orthorhombic ZnPt2PdSc2 (space group Ibam)
functional: r²SCAN
intensity reflection coefficient at 450 nm: 52 %
intensity reflection coefficient at 550 nm: 59 %
intensity reflection coefficient at 633 nm: 60 %
intensity reflection coefficient at 650 nm: 59 %

rhombohedral Au15Ag2Ca2 (space group R-3m)
functional: r²SCAN
average volume of calcium atoms by Bader partitioning: 14.8 Å³
average volume of silver atoms by Bader partitioning: 18.1 Å³
average volume of gold atoms by Bader partitioning: 20.4 Å³

CaPd3O4 (space group Pm-3n)
functional: r²SCAN
elastic shear modulus: 61.1 GPa
tensile modulus: 165 GPa
ν: 0.35
mass density: 7.35 g cm⁻³
hydrostatic bulk modulus: 184 GPa
A^U: 0.27

triclinic C15H9F5N2O3 (space group P-1)
functional: r2SCAN+rVV10
energy spacing of the two uppermost valence bands: 0.07 eV

tetragonal Ag6BO8S (space group I41/amd)
functional: r²SCAN
formation energy from the elements: -0.92 eV per atom

cubic GaNiFeV (space group F-43m)
functional: r²SCAN
total magnetic moment per atom: 0.00 μB per atom

monoclinic NpLi2SbTe4 (space group P2/m)
functional: r2SCAN+rVV10
electron effective mass along [010]: 0.18 m₀
electron effective mass along a direction 4° from [001]: 0.38 m₀
effective electron mass at 4° to the a* axis: 0.60 m₀

LaCrAl5 (space group P4/mmm)
functional: r²SCAN
lanthanum 5d density of states at the Fermi energy per eV per lanthanum atom: 0.31
lanthanum 4f density of states at the Fermi energy per eV per lanthanum atom: 0.11
chromium 3d density of states at the Fermi energy per eV per chromium atom: 0.74
aluminum 3p density of states at the Fermi energy per eV per aluminum atom: 0.27

RbAc2NpO6(O2) (space group P2/m)
functional: HSE
calculated min. direct gap: 2.22 eV
calculated electronic band gap Eg with SOC included: 2.06 eV
calculated SOC-corrected minimum direct gap: 2.07 eV

orthorhombic Sn2MnBaSe4 (space group Cmcm)
functional: r2SCAN+rVV10
modulus of the manganese nuclear quadrupole coupling e²Qq/h: 4.20 MHz
highest nuclear quadrupole resonance frequency of manganese: 1.23 MHz
Vzz at the Sn nucleus: 2.95 ×10²¹ V/m²
asymmetry parameter η of the Sn EFG tensor: 0.29

tetragonal BiGa5Zn (space group P4/mmm)
functional: r²SCAN
plasma frequency: 8.52 eV
rms band velocity at the Fermi level: 12.3 ×10⁵ m/s
ρ·λ: 8.79 ×10⁻¹⁶ Ω m²
minimum plasma frequency: 8.09 eV
maximum plasma frequency: 9.31 eV
best-axis ρλ: 7.42 ×10⁻¹⁶ Ω m²

triclinic HfSc3Y (space group P-1)
functional: r²SCAN
total magnetic moment per atom: 0.00 μB per atom

orthorhombic AlGa2 (space group Cmmm)
functional: r²SCAN
ε2 at 3 eV excluding the intraband (Drude) term: 3.9
ε2 at 5 eV excluding the intraband (Drude) term: 0.79

CrIrCl6 (space group C2)
functional: HSE
largest magnitude of the magnetisation integrated over one Cr-centred atomic sphere: 2.77 μ_B

monoclinic V3CrLi2O8 (space group C2/c)
functional: r2SCAN+U
density-of-states mass of conduction electrons: 3.2 m₀
effective conduction band density of states (300 K): 1.5e+20 cm^-3
energy separation to the next conduction band of the same spin: 0.00 eV
separation between Ec↑ and Ec↓: 0.67 eV
effective mass of a hole (m*h): 3.6 m₀
mh* (DOS): 4.4 m₀

monoclinic InCd3Ba2 (space group Cm)
functional: r²SCAN
intensity reflection coefficient at 450 nm: 48 %
intensity reflection coefficient at 550 nm: 53 %
intensity reflection coefficient at 633 nm: 59 %
intensity reflection coefficient at 650 nm: 58 %